Calculated properties

MACE-MPA-0 (machine-learned potential) gives the (010) face of bowieite (Rh$_2$S$_3$) (film thickness 8.9 Å) a surface energy of 0.78 J/m2. DFT (PBEsol) predicts that the (10$\bar{1}$0) face of ScPd$_2$Ga (space group P6$_3$/mmc) (film thickness 11.1 Å) has a surface energy of 1.85 J/m2. HSE06 hybrid DFT predicts that the (010) surface of Sr3Ga4 (space group Immm) (11.8 Å film) (remark: doubtful: it includes the strain energy of another functional's geometry) has a surface energy of 0.80 J/m2. r²SCAN+rVV10 gives the (11$\bar{2}$0) face of SrVZnF$_6$ (space group P312) (film thickness 10.8 Å) (remark: doubtful: it includes the strain energy of another functional's geometry) a surface energy of 0.80 J/m2. r²SCAN+SOC gives the (100) face of SrZn$_3$ (space group Pmmn) (film thickness 6.4 Å) a surface energy of 0.79 J/m2. r²SCAN+D3(BJ)-ATM gives the (11$\bar{2}$0) face of Cd$_3$STe$_2$ (space group P3m1) (film thickness 8.9 Å) a surface energy of 0.33 J/m2. DFT (PBEsol) gives the (100) face of MgPt$_2$In (space group I4/mmm) (film thickness 6.2 Å) a surface energy of 1.37 J/m2. PET-OMAD-S (machine-learned potential) gives the (10-10) surface of wurtzite LiBr (space group P63mc) (14.3 Å film) a surface energy of 0.18 J/m2.